We ran GGA-PBEsol on randomly located aluminum vacancy defects (V_Al) in Al2Lu (Fd-3m) (concentration 9% on the aluminum sublattice, 5.9 per 100 sites overall) and found that its shortest distance from Lu to the nearest Lu is 3.20 Å, its shortest distance from Lu to the nearest Al is 3.09 Å and its shortest distance from Al to the nearest Al is 2.62 Å.